Relaxed structures from a DFT study of interstitial Li at the P core of the 30° Shockley partial in GaP (F-43m)

They can include metastable forms and reference structures, such as a clean host or a free molecule. Learned potentials proposed many of the starting structures, and made any amorphous part.

The defect in the dipole's cell (Ga288LiP288, charge +1), relaxed in r2SCAN:
577
Lattice="20.6184 -18.908 0.9328 19.5518 18.908 -0.8187 0 0 15.4207" pbc="T T T"
P 12.015 9.047 -0.343
Ga 27.62 9.752 -0.279
P 16.534 5.897 -0.173
Ga 25.436 6.655 -0.197
P 18.738 9.033 -0.155
P 25.399 9.018 -0.202
Ga 14.26 9.825 -0.222
Ga 20.964 9.811 -0.15
P 14.285 12.19 -0.197
P 21.069 2.739 -0.066
Ga 16.602 3.542 -0.11
Ga 23.286 3.523 -0.091
P 23.218 5.882 -0.145
Ga 18.766 6.673 -0.143
P 20.964 12.174 -0.117
Ga 16.526 12.971 -0.125
Ga 23.18 12.957 -0.145
P 23.199 15.318 -0.07
Ga 21.181 0.382 0.045
P 16.59 15.332 -0.042
Ga 18.828 16.135 -0.017
P 12.473 -0.429 0.14
Ga 14.637 0.403 0.053
Ga 25.829 -2.748 0.23
Ga 12.538 -2.786 0.274
P 28.168 -6.67 0.389
P 30.426 -3.449 0.389
Ga 10.352 -6.087 0.45
Ga 30.408 -5.835 0.481
P 10.364 -3.732 0.465
P 8.063 -6.793 0.567
Li 8.071 -4.441 0.602
Ga 5.823 -2.752 0.694
Ga 32.693 -2.702 0.826
P 5.904 -0.392 0.826
Ga 3.747 0.435 0.93
P 39.642 -0.406 1.06
Ga 37.437 0.397 1.118
P 32.869 -0.356 1.228
P 4.056 2.779 1.155
Ga 6.325 3.549 1.219
P 6.384 5.908 1.319
Ga 33.165 3.599 1.441
P 33.201 5.95 1.477
Ga 8.639 6.667 1.501
P 9.22 -0.575 1.618
P 10.989 2.707 1.626
P 30.953 2.883 1.608
Ga 28.76 6.713 1.612
P 28.748 9.066 1.639
Ga 10.894 9.862 1.56
Ga 13.22 3.538 1.734
P 13.163 5.897 1.66
P 26.558 5.896 1.723
Ga 15.403 6.68 1.74
P 15.386 9.041 1.718
Ga 24.294 9.796 1.741
P 17.724 2.747 1.842
P 24.405 2.743 1.84
Ga 26.615 3.531 1.776
P 19.882 5.886 1.793
Ga 22.106 6.664 1.784
P 22.075 9.024 1.774
Ga 17.621 9.821 1.77
P 17.635 12.182 1.804
P 24.274 12.159 1.769
Ga 19.862 12.969 1.823
P 28.887 -0.393 1.882
Ga 24.536 0.384 1.937
Ga 19.949 3.528 1.851
P 19.913 15.331 1.903
Ga 22.132 16.138 1.888
P 15.651 -0.398 2.034
P 22.323 -0.405 1.973
Ga 11.319 0.392 2
Ga 17.865 0.393 1.991
P 18.01 -16.143 2.121
Ga 20.231 -15.342 2.089
P 20.234 -3.544 2.107
Ga 15.786 -2.756 2.133
Ga 22.459 -2.762 2.11
P 20.296 -12.982 2.164
Ga 15.864 -12.185 2.221
Ga 22.526 -12.195 2.175
P 15.869 -9.827 2.245
P 22.55 -9.834 2.202
Ga 24.785 -9.051 2.246
Ga 18.09 -9.045 2.203
P 18.068 -6.686 2.187
P 24.778 -6.69 2.22
Ga 20.293 -5.903 2.172
P 13.575 -3.563 2.226
P 26.974 -3.537 2.199
Ga 29.206 -2.711 2.239
Ga 30.941 0.624 2.241
Ga 13.623 -5.925 2.263
Ga 27.015 -5.897 2.29
P 29.279 -9.862 2.392
Ga 11.425 -9.087 2.371
P 11.411 -6.731 2.408
P 31.533 -6.666 2.443
Ga 9.233 -2.823 2.37
Ga 6.929 -6.003 2.559
P 6.976 -3.599 2.581
Ga 7.209 0.407 2.638
Ga 33.785 -5.91 2.653
P 33.838 -3.549 2.735
Ga 36.102 -2.777 2.827
P 2.73 -0.404 2.863
Ga 0.528 0.407 2.919
P 36.339 -0.418 3.028
Ga 34.145 0.361 3.126
P 7.499 2.718 3.135
P 34.249 2.752 3.326
Ga 32.098 6.715 3.425
Ga 9.782 3.453 3.481
Ga 29.886 3.689 3.548
P 9.774 5.839 3.46
P 29.86 6.014 3.54
P 12.015 9.045 3.513
Ga 12.014 6.668 3.563
Ga 14.258 9.829 3.634
Ga 27.63 9.817 3.583
P 14.352 2.746 3.704
P 27.727 2.754 3.697
P 16.528 5.89 3.683
P 23.228 5.887 3.709
Ga 18.761 6.671 3.714
Ga 25.445 6.672 3.657
P 18.739 9.032 3.699
P 25.414 9.033 3.656
Ga 20.966 9.814 3.707
P 14.277 12.196 3.661
P 20.973 12.178 3.739
Ga 16.518 12.972 3.734
Ga 23.192 12.965 3.72
Ga 27.802 0.369 3.826
P 21.074 2.742 3.787
Ga 16.592 3.531 3.75
Ga 23.29 3.526 3.762
P 16.573 15.332 3.823
P 23.248 15.332 3.78
Ga 18.808 16.133 3.844
P 19.004 -0.402 3.911
P 25.605 -0.407 3.904
Ga 14.482 0.398 3.933
Ga 21.212 0.385 3.892
P 21.331 -16.136 4.011
Ga 23.567 -15.335 4.024
Ga 19.118 -2.759 4.026
P 12.235 -0.411 4.042
Ga 16.903 -15.349 4.065
P 16.962 -12.984 4.133
P 23.64 -12.977 4.106
Ga 19.183 -12.195 4.1
P 19.199 -9.833 4.127
Ga 21.427 -9.048 4.126
P 21.411 -6.689 4.108
Ga 16.958 -5.906 4.116
Ga 23.644 -5.908 4.133
P 23.588 -3.55 4.06
P 16.902 -3.548 4.057
Ga 12.457 -2.761 4.145
Ga 25.818 -2.757 4.093
Ga 25.882 -12.196 4.169
P 25.916 -9.831 4.187
Ga 14.762 -9.054 4.184
P 14.741 -6.697 4.176
P 28.172 -6.666 4.243
P 30.441 -3.445 4.239
P 12.548 -9.847 4.269
Ga 28.16 -9.043 4.293
Ga 10.266 -5.906 4.321
Ga 30.413 -5.833 4.334
P 8.069 -6.731 4.444
P 10.239 -3.51 4.354
Ga 5.909 -2.77 4.576
P 6.184 -0.414 4.636
Ga 32.731 -2.734 4.669
Ga 31.01 0.621 4.722
Ga 3.931 0.405 4.753
P 39.578 -0.407 4.933
Ga 37.377 0.399 5.002
P 4.088 2.764 5.001
P 33.061 -0.414 5.074
Ga 6.344 3.538 5.062
P 6.394 5.902 5.163
Ga 33.186 3.606 5.276
P 33.209 5.955 5.333
Ga 8.643 6.667 5.349
P 30.99 2.867 5.426
Ga 10.894 9.864 5.414
P 10.944 2.677 5.506
P 13.15 5.878 5.519
Ga 28.754 6.727 5.491
P 28.744 9.074 5.497
Ga 13.197 3.512 5.599
Ga 26.606 3.537 5.612
P 19.885 5.887 5.647
P 26.555 5.901 5.579
Ga 15.394 6.67 5.595
Ga 22.109 6.665 5.637
P 15.382 9.034 5.571
P 22.076 9.024 5.629
Ga 17.619 9.815 5.624
Ga 24.295 9.8 5.594
P 24.286 12.159 5.629
P 29.065 -0.343 5.728
P 17.73 2.748 5.693
P 24.398 2.744 5.696
Ga 19.953 3.529 5.704
P 17.636 12.177 5.656
Ga 19.864 12.968 5.674
P 19.921 15.33 5.747
Ga 22.143 16.139 5.729
P 15.674 -0.403 5.831
P 22.301 -0.408 5.844
Ga 17.88 0.393 5.813
Ga 24.504 0.384 5.818
Ga 20.221 -15.34 5.948
P 17.997 -16.141 5.98
P 20.291 -12.98 6.02
Ga 22.521 -12.188 6.032
P 18.066 -6.685 6.048
Ga 20.291 -5.904 6.03
P 13.583 -3.566 6.048
P 20.23 -3.546 5.968
Ga 15.788 -2.76 5.974
Ga 22.455 -2.763 5.969
Ga 11.179 0.373 6.047
Ga 15.869 -12.181 6.076
P 15.87 -9.824 6.105
P 22.55 -9.828 6.057
Ga 18.091 -9.044 6.061
Ga 24.787 -9.045 6.103
P 24.785 -6.681 6.075
Ga 13.622 -5.925 6.104
Ga 27.025 -5.885 6.143
P 26.996 -3.519 6.051
Ga 29.235 -2.679 6.088
P 29.281 -9.863 6.245
Ga 11.42 -9.084 6.195
P 11.411 -6.732 6.194
P 31.53 -6.665 6.3
Ga 6.943 -5.977 6.388
Ga 9.158 -2.877 6.393
Ga 33.78 -5.908 6.518
P 6.954 -3.628 6.461
P 33.826 -3.545 6.614
Ga 36.085 -2.765 6.694
P 2.763 -0.399 6.653
Ga 0.556 0.407 6.725
Ga 7.083 0.417 6.691
P 36.269 -0.402 6.926
Ga 34.058 0.419 7.048
P 7.461 2.743 7.012
P 9.157 -0.588 7.065
P 34.236 2.785 7.192
Ga 9.757 3.471 7.348
P 9.766 5.851 7.318
Ga 32.089 6.722 7.278
Ga 29.894 3.586 7.382
P 29.874 5.946 7.385
Ga 12.01 6.671 7.418
P 12.015 9.047 7.367
Ga 27.619 9.821 7.434
P 27.709 2.77 7.542
P 16.533 5.897 7.537
Ga 25.439 6.664 7.514
P 25.41 9.024 7.509
Ga 14.26 9.825 7.488
P 14.285 12.19 7.513
Ga 27.879 0.416 7.619
P 14.374 2.744 7.556
P 21.07 2.74 7.644
Ga 16.601 3.542 7.601
Ga 23.287 3.525 7.619
P 23.221 5.885 7.566
Ga 18.765 6.674 7.568
P 18.738 9.033 7.555
Ga 20.964 9.812 7.56
P 20.965 12.173 7.594
Ga 16.525 12.971 7.585
Ga 23.182 12.958 7.566
P 23.209 15.318 7.639
P 25.665 -0.395 7.73
P 16.591 15.331 7.668
Ga 18.829 16.135 7.693
P 18.966 -0.4 7.774
Ga 14.631 0.401 7.763
Ga 21.182 0.382 7.756
P 21.339 -16.137 7.856
Ga 16.902 -15.345 7.928
Ga 23.576 -15.339 7.866
P 16.888 -3.543 7.915
P 23.597 -3.544 7.913
Ga 19.106 -2.757 7.883
Ga 25.829 -2.749 7.94
P 12.474 -0.438 7.851
P 16.962 -12.981 7.991
P 23.643 -12.98 7.952
Ga 19.183 -12.194 7.957
Ga 25.887 -12.206 8.018
P 19.202 -9.832 7.983
P 25.916 -9.838 8.04
Ga 14.75 -9.051 8.04
Ga 21.43 -9.047 7.983
P 14.725 -6.691 8.033
P 21.416 -6.687 7.963
Ga 16.946 -5.903 7.973
Ga 23.649 -5.903 7.987
Ga 12.498 -2.803 7.989
P 12.528 -9.827 8.123
Ga 28.159 -9.048 8.147
P 28.168 -6.67 8.099
P 30.427 -3.45 8.099
Ga 10.316 -6.06 8.162
Ga 30.408 -5.835 8.191
P 10.351 -3.744 8.172
P 8.071 -6.742 8.282
Ga 5.856 -2.784 8.397
Ga 32.694 -2.702 8.537
P 5.905 -0.409 8.535
Ga 3.755 0.43 8.64
P 39.643 -0.406 8.771
Ga 37.438 0.397 8.829
P 32.87 -0.357 8.939
P 4.058 2.776 8.866
Ga 6.325 3.549 8.929
P 6.384 5.908 9.029
Ga 33.165 3.6 9.151
P 33.201 5.951 9.186
Ga 8.638 6.667 9.211
P 9.217 -0.594 9.328
P 10.987 2.702 9.335
P 30.954 2.882 9.318
Ga 28.759 6.72 9.319
P 28.745 9.069 9.338
Ga 10.894 9.862 9.27
Ga 13.216 3.536 9.443
P 13.162 5.895 9.37
P 26.559 5.897 9.432
Ga 15.402 6.68 9.45
P 15.385 9.041 9.428
Ga 24.296 9.804 9.443
P 24.405 2.743 9.55
Ga 26.615 3.532 9.486
P 19.883 5.887 9.503
Ga 22.107 6.666 9.493
P 22.077 9.026 9.483
Ga 17.62 9.82 9.48
P 17.634 12.182 9.514
P 24.291 12.165 9.473
Ga 19.862 12.969 9.53
P 28.887 -0.394 9.592
Ga 24.536 0.384 9.647
P 17.724 2.747 9.552
Ga 19.949 3.529 9.561
P 19.915 15.331 9.613
Ga 22.135 16.134 9.591
P 15.652 -0.399 9.743
P 22.323 -0.405 9.684
Ga 11.309 0.382 9.703
Ga 17.865 0.393 9.701
P 18.011 -16.143 9.831
Ga 20.231 -15.343 9.799
P 20.235 -3.544 9.818
Ga 15.784 -2.756 9.843
Ga 22.46 -2.762 9.82
P 20.296 -12.982 9.874
Ga 15.864 -12.184 9.931
Ga 22.526 -12.195 9.885
P 22.55 -9.834 9.912
Ga 18.09 -9.045 9.913
P 18.068 -6.686 9.897
P 24.778 -6.69 9.93
Ga 20.293 -5.903 9.882
P 13.577 -3.561 9.931
P 26.974 -3.537 9.909
Ga 29.206 -2.711 9.95
P 15.869 -9.827 9.955
Ga 24.785 -9.051 9.956
Ga 13.617 -5.921 9.973
Ga 27.015 -5.898 10
Ga 9.191 -2.88 10.013
Ga 30.941 0.624 9.951
P 29.279 -9.862 10.103
Ga 11.42 -9.081 10.081
P 11.408 -6.728 10.107
P 31.533 -6.667 10.154
Ga 6.949 -5.966 10.214
P 6.978 -3.612 10.263
Ga 7.216 0.401 10.336
Ga 33.785 -5.91 10.363
P 33.839 -3.549 10.446
Ga 36.102 -2.777 10.537
P 2.731 -0.406 10.572
Ga 0.531 0.406 10.629
P 36.339 -0.418 10.739
Ga 34.145 0.361 10.836
P 7.499 2.715 10.844
P 34.249 2.753 11.036
Ga 32.098 6.715 11.134
Ga 9.779 3.452 11.186
P 9.774 5.839 11.17
P 29.86 6.013 11.246
P 12.015 9.045 11.224
Ga 29.887 3.688 11.257
Ga 12.014 6.667 11.272
Ga 14.258 9.829 11.344
Ga 27.629 9.818 11.279
P 14.351 2.745 11.413
P 27.727 2.753 11.406
P 16.528 5.89 11.393
P 23.228 5.887 11.418
Ga 18.761 6.671 11.423
Ga 25.445 6.671 11.364
P 18.739 9.032 11.409
P 25.414 9.033 11.36
Ga 20.966 9.814 11.413
P 14.277 12.196 11.371
P 20.974 12.179 11.446
Ga 16.518 12.972 11.444
Ga 23.194 12.966 11.411
Ga 27.802 0.369 11.536
P 21.074 2.742 11.497
Ga 16.591 3.531 11.46
Ga 23.29 3.526 11.471
P 16.574 15.332 11.534
P 23.248 15.333 11.49
P 19.004 -0.402 11.621
P 25.605 -0.407 11.614
Ga 14.482 0.397 11.64
Ga 21.212 0.385 11.602
Ga 18.809 16.133 11.553
P 21.332 -16.136 11.721
Ga 23.568 -15.336 11.732
Ga 19.118 -2.759 11.736
P 12.235 -0.413 11.746
Ga 16.903 -15.349 11.775
P 16.962 -12.984 11.843
P 23.64 -12.978 11.816
Ga 19.183 -12.195 11.81
P 19.199 -9.833 11.837
Ga 21.427 -9.048 11.836
P 21.411 -6.689 11.818
Ga 16.958 -5.907 11.826
Ga 23.644 -5.908 11.843
P 23.588 -3.55 11.771
P 16.903 -3.549 11.766
Ga 12.451 -2.763 11.841
Ga 25.818 -2.757 11.803
Ga 25.882 -12.196 11.879
P 25.916 -9.831 11.897
Ga 14.762 -9.054 11.894
P 14.741 -6.698 11.884
P 30.441 -3.445 11.949
P 12.548 -9.848 11.976
Ga 28.16 -9.043 12.003
P 28.172 -6.666 11.953
Ga 10.265 -5.906 12.019
Ga 30.413 -5.833 12.044
P 10.231 -3.512 12.026
P 8.067 -6.73 12.12
Ga 5.906 -2.765 12.196
P 6.186 -0.413 12.34
Ga 32.731 -2.734 12.379
Ga 31.01 0.621 12.433
Ga 3.932 0.405 12.46
P 39.579 -0.407 12.643
Ga 37.377 0.399 12.712
P 4.088 2.764 12.711
P 33.061 -0.414 12.784
Ga 6.344 3.538 12.768
P 6.394 5.902 12.873
Ga 33.186 3.605 12.987
P 33.209 5.954 13.043
P 30.989 2.867 13.135
Ga 8.643 6.667 13.058
Ga 10.894 9.864 13.124
P 10.944 2.68 13.215
P 13.15 5.879 13.229
Ga 28.755 6.72 13.197
P 28.746 9.069 13.194
Ga 13.198 3.513 13.308
Ga 26.606 3.535 13.322
P 26.554 5.899 13.287
Ga 15.394 6.67 13.305
Ga 22.108 6.662 13.345
P 15.382 9.034 13.281
P 22.073 9.022 13.338
Ga 17.619 9.816 13.334
Ga 24.292 9.792 13.296
P 24.271 12.153 13.332
P 29.065 -0.343 13.438
P 17.729 2.747 13.403
P 24.398 2.743 13.406
Ga 19.953 3.528 13.413
P 19.884 5.886 13.357
P 17.637 12.178 13.366
Ga 19.865 12.968 13.381
Ga 22.141 16.143 13.433
P 15.673 -0.404 13.54
Ga 17.88 0.392 13.523
Ga 24.504 0.383 13.528
P 19.921 15.331 13.457
P 22.301 -0.408 13.554
P 17.997 -16.141 13.69
Ga 20.221 -15.34 13.657
P 20.291 -12.98 13.731
Ga 22.521 -12.188 13.741
Ga 20.291 -5.904 13.741
P 13.579 -3.568 13.748
P 20.231 -3.546 13.679
Ga 15.789 -2.76 13.682
Ga 22.455 -2.764 13.679
Ga 11.187 0.378 13.746
Ga 15.87 -12.182 13.786
P 15.871 -9.825 13.814
P 22.55 -9.828 13.767
Ga 18.092 -9.044 13.771
Ga 24.787 -9.045 13.813
P 18.067 -6.686 13.758
P 24.786 -6.681 13.785
Ga 13.628 -5.928 13.812
P 26.996 -3.519 13.761
Ga 29.235 -2.679 13.798
Ga 11.426 -9.09 13.904
P 11.414 -6.735 13.891
Ga 27.025 -5.885 13.854
P 29.281 -9.863 13.955
P 31.53 -6.665 14.011
Ga 6.925 -6.01 14.045
Ga 9.178 -2.849 14.049
P 6.93 -3.61 14.128
Ga 33.781 -5.908 14.228
P 33.826 -3.545 14.325
Ga 36.085 -2.765 14.404
P 2.763 -0.397 14.361
Ga 0.555 0.407 14.435
Ga 7.08 0.42 14.393
P 36.269 -0.402 14.636
P 7.461 2.744 14.721
P 9.159 -0.581 14.774
Ga 34.057 0.419 14.759
P 34.236 2.784 14.903
P 9.766 5.852 15.028
Ga 32.091 6.719 14.988
Ga 9.758 3.473 15.057
Ga 29.894 3.585 15.092
P 29.874 5.946 15.095
Ga 12.011 6.671 15.128
Ga 27.879 0.416 15.33
P 14.375 2.746 15.267
P 27.709 2.77 15.252
P 25.665 -0.395 15.441
P 18.965 -0.401 15.484
P 21.339 -16.137 15.567
Ga 16.902 -15.345 15.638
Ga 23.575 -15.338 15.575
P 16.886 -3.544 15.624
P 23.597 -3.544 15.623
Ga 19.105 -2.757 15.593
P 16.962 -12.982 15.701
P 23.643 -12.98 15.662
Ga 19.183 -12.194 15.668
Ga 25.887 -12.206 15.728
P 19.203 -9.832 15.694
Ga 21.43 -9.047 15.693
P 14.727 -6.692 15.743
P 21.417 -6.687 15.673
Ga 16.948 -5.904 15.683
Ga 23.649 -5.903 15.697
P 12.53 -9.829 15.833
P 25.917 -9.838 15.75
Ga 14.753 -9.053 15.75
Ga 28.159 -9.048 15.857
